| Crystal | Symmetry | System | measured | Theory | Remark | Result |
|---|---|---|---|---|---|---|
| Ba3BiN | P63/mmc | temperature: 600, bands: hse06, carriers: holes, doping: 19 | - | AMSET without the carriers' screening of phonons (r²SCAN's bands fitted to HSE06's, without spin-orbit coupling) | - | AMSET hole drift mobility at T = 600 K 15 cm²/(V s); μ$_h$ (AMSET, 600 K, second-best axis) 14 cm²/(V s); polar optical phonon (POP) fraction of intrinsic hole scattering at 600 K 98 %; polar optical phonon scattering rate of holes in the pure crystal at 600 K 238.6 per ps; hole drift mobility μ computed using AMSET at a carrier density of 10¹⁹ cm⁻³ and 600 K 14 cm²/(V s); hole conductivity σ$_p$ from AMSET (10¹⁹ holes/cm³, 600 K) 23 S/cm |
| Ba$_2$Nb$_5$O$_9$ | P4/mmm, #123 | (101) facet | - | r2SCAN meta-GGA | - | surface energy γ 1.48 J/m^2 |
| Ba$_3$Ti$_2$O$_7$ | Fmm2, #42 | - | - | r2SCAN meta-GGA | - | crystal density 5.96 g/cm^3; energy relative to competing phases 5 meV/atom; cohesive energy per atom 6.28 eV atom⁻¹ |
| Cu$_6$Mn$_9$O$_{20}$ | Cm, #8 | - | - | r²SCAN+U | - | crystal density 5.40 g/cm^3; energy relative to competing phases 25 meV/atom |
| wurtzite AlSb | P6$_3$mc, #186 | - | AlSb (zincblende, F-43m): bulk modulus 58 GPa | r²SCAN+rVV10 | - | K$_0$ 57 GPa |
| Cu$_5$O$_2$(AsO$_4$)$_2$ | P-1, #2 | - | - | r²SCAN+U | - | magnetic moment 0.00 μB/atom |
| Ti8GeSi7 | P-1 | - | - | r²SCAN, at 300 K with vibrations | - | phonon-corrected volume V at 300 K from the r2SCAN meta-GGA 15.03 Å3/atom |
| Ti$_2$W$_2$C$_3$ | R-3m, #166 | - | - | r2SCAN meta-GGA | - | magnetic moment 0.00 μB/atom |
| TiTaSi | Fddd, #70 | - | - | r²SCAN, for the best-conducting or the mean polarisation | above a zero of ε1 at 1.14 eV that is too damped to count | lowest plasmon resonance energy (max-conductivity or avg. polarization) 20.29 eV |
| Cu5Si2 | Cmcm | - | - | r2SCAN meta-GGA | - | mean atomic volume 12.5 Å3/atom |
| Al$_2$SiTe | I-42d, #122 | - | - | QSGW with the vertex | - | quasiparticle band gap from QSGW including vertex corrections 1.83 eV; smallest direct gap in vertex-corrected quasiparticle self-consistent GW 1.83 eV |
| Na6Ge2S7 | C2/c | - | - | r2SCAN meta-GGA | - | crystal density 2.44 g/cm^3; energy relative to competing phases -12 meV/atom; cohesive energy per atom 3.42 eV atom⁻¹ |